Rb$_{3}$CeY$_{2}$Te$_{6}$ (C2/m, #12)
functional: r²SCAN+rVV10
m(Ce): 1.04 Bohr magnetons

LaPuZn2As2O2 (P4mm)
functional: r2SCAN
m(Pu): 4.35 Bohr magnetons

Rb$_{3}$MoF$_{6}$ (P2$_{1}$/c, #14)
functional: r²SCAN+U
m(Mo): 1.76 Bohr magnetons

CsTl$_{2}$MnBr$_{8}$ (P2/m, #10)
functional: r²SCAN+U+rVV10
m(Mn): 3.72 Bohr magnetons

CuCrHfS$_{4}$ (P2$_{1}$/m, #11)
functional: r2SCAN
m(Cu): -0.04 Bohr magnetons
m(Cr): 2.77 Bohr magnetons

Sc$_{5}$CrRu$_{6}$ (Immm, #71)
functional: r2SCAN
m(Cr): 2.18 Bohr magnetons

MnTa$_{4}$S$_{8}$ (P6$_{3}$/mmc, #194)
functional: r2SCAN
m(Mn): 4.12 Bohr magnetons
measured: Mn0.25TaS2 (alloy): ordered moment 4.2 μB (for Mn, 4.2 K)

CoMnCr$_{4}$S$_{8}$ (F$\bar{4}$3m, #216)
functional: r2SCAN
m(Co): -2.30 Bohr magnetons
m(Mn): 4.08 Bohr magnetons
m(Cr): 2.80 Bohr magnetons